We ran DSH on Mg2CuInSe4 (space group I-42m) (on the lattice of Mg2CuGaSe4) and found that its calculated direct gap Eg,dir is 2.745 eV. When cubic CrNb3C4 (space group No. 221) is calculated with SevenNet-0 (machine-learned potential), the mean atomic volume is 11.0 Å³/atom. We ran HSE06 on rhombohedral ordered CoGeS0.5Te1.5 (space group No. 160) (using the Sn2Ge2STe3 cell parameters) and found that its net magnetization is 0.18 μB/atom. When rhombohedral MgPb3Se2Te2 (space group No. 160) (under biaxial strain of +1% in the (10-10) plane) is calculated with HSE06, the calculated direct gap Eg,dir is 1.139 eV, the strain energy is 1.339 meV/atom and the average in-plane normal stress (+ tensile, − compressive) is 0.699 GPa.